First-principles data

Calculations on Cl replacing O paired with Y replacing Al in alpha-Al2O3 (R-3c, no. 167) (charge state 0, total spin 1/2, approximate point group C1) with r²SCAN on HSE06 geometries (remark: this charge is never the stable one) yield a total net spin on aluminum atoms of 0.14 electrons, a total net spin on chlorine atoms of 0.08 electrons, a total net spin on oxygen atoms of 0.34 electrons and a total net spin on yttrium atoms of 0.43 electrons. Calculations on Sb replacing N in Al1 N1 (defect charge +1, electron spin 1/2, point symmetry close to C_3v) with DD-PBE0 on HSE06 geometries yield a total net spin on aluminum atoms of 0.19 electrons, a total net spin on nitrogen atoms of 0.37 electrons and a total net spin on antimony atoms of 0.44 electrons.